PBE gives VU₃Sb₅ (#193) a formation energy from the elements of -0.27 eV/atom. PBE gives Au₂Eu₂BaAs₂ (#71) a formation energy from the elements of -0.98 eV/atom. r2SCAN gives YLiSi (#189) a formation energy from the elements of -0.67 eV/atom. PBE gives Ac₂CaSb₄ (#115) a formation energy from the elements of -0.90 eV/atom. r2SCAN predicts that Au₂Na₉Sb₄ (#166) has a formation energy from the elements of -0.52 eV/atom. PBE predicts that Sn₂Cu₂ZrMg (#122) has a formation energy from the elements of -0.27 eV/atom. r²SCAN+rVV10 gives V₂Rb₃Cl₇ (#65) a formation energy from the elements of -2.05 eV/atom. PBE gives Ta₄HoC₅ (#166) a formation energy from the elements of -0.57 eV/atom. r2SCAN gives Al₂Cd₄Li₇P₇ (#1) a formation energy from the elements of -0.65 eV/atom. r²SCAN+U predicts that K5Mo11O31 (P1) has a formation energy from the elements of -2.01 eV/atom. r2SCAN gives monoclinic Nb6C5 (C2/m) a formation energy from the elements of -0.70 eV/atom. As measured, Cr2N (P-31m) has a formation enthalpy of -0.364 eV/atom (298 K). PBE gives Cr₂N (#58) a formation energy from the elements of -0.38 eV/atom. r²SCAN+rVV10 gives Re₃SiAs₆ (#139) a formation energy from the elements of -0.14 eV/atom. r²SCANh gives TiHfMg₂O₆ (#146) a formation energy from the elements of -3.35 eV/atom. r2SCAN predicts that RuWV₂ (#225) has a formation energy from the elements of -0.24 eV/atom. r2SCAN gives Na6Mn5Se8 (C2) a formation energy from the elements of -1.10 eV/atom. r²SCAN+rVV10 gives Nd2GeS (P4/mmm) a formation energy from the elements of -1.73 eV/atom. r2SCAN gives HgLi₃ (#191) a formation energy from the elements of -0.17 eV/atom. r2SCAN predicts that NbRhO₄ (#113) has a formation energy from the elements of -2.08 eV/atom. r²SCAN+U gives CrPdKF₆ (#146) a formation energy from the elements of -2.52 eV/atom. r²SCAN+U predicts that SrFe2F6 (C2/c) has a formation energy from the elements of -3.06 eV/atom. PBE predicts that CeSF (#129) has a formation energy from the elements of -2.93 eV/atom. HSEsol gives Mg₄BaGeSb₂ (#166) a formation energy from the elements of -0.69 eV/atom. r2SCAN gives YbP2O4Cl (Imma) a formation energy from the elements of -2.23 eV/atom. PBE predicts that RbLiMoO4 (P63) has a formation energy from the elements of -2.18 eV/atom. r2SCAN predicts that Ga₂Ru₂La (#139) has a formation energy from the elements of -0.48 eV/atom. r2SCAN gives Ni4BeH3 (I4mm) a formation energy from the elements of -0.10 eV/atom. r2SCAN predicts that Mg₃Ac₂N₄ (#164) has a formation energy from the elements of -0.87 eV/atom. r²SCAN+U predicts that NaMnPO4 (R-3) has a formation energy from the elements of -2.44 eV/atom. r²SCAN+rVV10 gives H₆O₂NaAl₃F₁₂ (#53) a formation energy from the elements of -2.75 eV/atom. r2SCAN gives Fe₃Lu₂Si (#166) a formation energy from the elements of -0.33 eV/atom. PBE gives PtMo₈Ti (#10) (nonmagnetic calculation) a formation energy from the elements of -0.13 eV/atom.